Simulation summary

Within PBE+D3, thortveitite-type Mg$_{2}$As$_{2}$O$_{7}$ (110) (15.5 Å film) is found to have an E$_{vac}$ − E$_{CBM}$ of 4.11 eV.

Within r2SCAN+D3(BJ), an O substitutional in a sheet of C (1 in 32) is found to have an E$_{vac}$ − E$_{CBM}$ of 3.49 eV.

Within DFT-PBEsol, a (110) thin film of ZnSe (about 12 Å thick, with Te for the outermost Se) is found to have an E$_{vac}$ − E$_{CBM}$ of 3.70 eV.

Within DFT (LDA), a freestanding sheet of InGaSe$_{2}$ in R3m, no. 160 (1 layer) (remark: doubtful) is found to have an E$_{vac}$ − E$_{CBM}$ of 4.46 eV.

zinc-blende TaC (110) (6.8 Å film) was studied in DFT-r2SCAN, where its E$_{vac}$ − E$_{CBM}$ equals 4.05 eV.

Within DFT-PBE, cubic LaOF (110) in F$\bar{4}$3m, no. 216 (10.2 Å film) is found to have an E$_{vac}$ − E$_{CBM}$ of 1.07 eV.

Within DFT-r2SCAN, InAlAsSb (11$\bar{2}$0) in P3m1, no. 156 (6.5 Å film) is found to have an E$_{vac}$ − E$_{CBM}$ of 4.29 eV.

Within HSE06@PBE, Ga$_{2}$Al$_{3}$Sb$_{5}$ (100) in C2, no. 5 (19.4 Å film) is found to have an E$_{vac}$ − E$_{CBM}$ of 3.91 eV.

A neutral Zr-on-Hf antisite in a sheet of Hf$_{2}$ZrS$_{4}$Te$_{2}$ (36-atom cell) was studied in DFT-PBE, where its E$_{vac}$ − E$_{CBM}$ equals 4.97 eV.

InI (100) in Cmcm, no. 63 (7.1 Å film) was studied in DFT-r2SCAN, where its E$_{vac}$ − E$_{CBM}$ equals 3.41 eV.

Within HSE06@PBE, PdF2-type MgF$_{2}$ (001) (7.4 Å film) is found to have an E$_{vac}$ − E$_{CBM}$ of 2.13 eV.

Within DFT (LDA), Cu$_{2}$InAlO$_{4}$ (11$\bar{2}$0) in P$\bar{3}$m1, no. 164 (7.7 Å film) is found to have an E$_{vac}$ − E$_{CBM}$ of 4.50 eV.